Computed values

Within DFT-PBEsol, trigonal Ca3Zn5S5Se3 (space group P3m1, trigonal) is found to have a calculated lowest direct bandgap of 1.223 eV.
zinc metasilicate ilmenite (at 10 GPa) was studied in DFT-HSE06, where its calculated lowest direct bandgap equals 6.704 eV.
Within PBEsol+U, monoclinic GaSbO4 (gallium antimonate) (space group P2/c, monoclinic) is found to have a calculated lowest direct bandgap of 1.329 eV.
Within SOGGA11-X, titanite-type CaGe2O5 (space group C2/c) is found to have a calculated lowest direct bandgap of 6.840 eV.